Computed values

tetragonal Ti4TaAg3 intermetallic in P4/mmm by r²SCAN → mean atomic volume 17.1 Å³/atom
orthorhombic hafnium rhenium boride (HfReB2) in Amm2 by GGA-PBEsol → DOS within ~0.2 eV of EF 0.425 states/eV per atom, mean magnitude of the group velocity on the Fermi surface 4.415 10⁵ m/s, polycrystalline shear modulus in the Voigt-Reuss-Hill approximation 166.7 GPa, VRH Young's modulus 417.5 GPa, isotropically averaged Drude plasma energy 4.875 eV, ρ0λ averaged over transport directions 10.77 10⁻¹⁶ Ω m²
RbGeP in R3m by r²SCAN (remark: without LO-TO splitting) → maximum zone-center phonon frequency (no LO-TO splitting) 353 1/cm
monoclinic V4Se3S5 in Cm by rVV10 → bulk modulus B 41 GPa
orthorhombic cesium rubidium gold fluoride (CsRbAu2F8) in Imm2 by LDA (remark: doubtful: it includes the strain energy of another functional's geometry) → formation energy per atom -1.92 eV per atom
Cd5SSe2Te2 in R3m by HSE06 → formation energy per atom -0.50 eV per atom
rhombohedral lanthanum nickel aluminum germanide (LaNiAl4Ge2) in R-3m by GGA-PBEsol (remark: without LO-TO splitting) → maximum zone-center phonon frequency (no LO-TO splitting) 329 1/cm
LiCuTe in F-43m by HSE06 → mean atomic volume 20.4 Å³/atom